With HSE06+D3, we obtain for HfTi2S6 (R-3) a calculated band gap of 1.0 eV.
Calculations on Rb2Zn2OSeS (Cm, #8) with DFT-LDA (remark: doubtful: it includes the strain energy of another functional's geometry) yield an energy of mixing from Rb2Zn2OS2 and Rb2Zn2OSe2 in the C2/m structure of 4.739 meV/atom.
With DFT-LDA, we obtain for PdF3 (R-3c, #167) a density of states within about 0.2 eV of the Fermi level of 0.729 states/eV per atom.
Calculations on Rb2K2BeP2 (R-3m, #166) with PBE0 yield a bulk modulus of 18 GPa.
Calculations on CsGeO6I (P312, #149) with GGA-PBEsol yield an energy of formation of -1.2 eV/atom.
With GGA-PBEsol, we obtain for MgLaPt2Al2 (P-3m1, #164) a lowest optical phonon at the zone centre (negative if imaginary) of 70.30 cm⁻¹.
Calculations on LaYO3 (P-3m1) (at 2.5 GPa) with GGA-PBEsol yield a volume of 14 Å³/atom.
Calculations on NbCoNiAl (F-43m, #216) (ε_[111] = +2%, uniaxial) with r²SCAN yield a net moment of 0.4 μB/atom.